DFT results

compound  space group  system  theory  net magnetic moment [μB/atom]
monoclinic ReSnS4  C2/m  at 4 gigapascals  r2SCAN-L  0.13